Computed values

RbFeSe2 (C2/c) (-0.8% biaxial strain in the (010) plane) was studied in DFT (r2SCAN), where its computed E_gap equals 1.15 eV.
trigonal WVS3Se (P3m1, trigonal) was studied in HSE06+D3(BJ), where its computed E_gap equals 0.00 eV.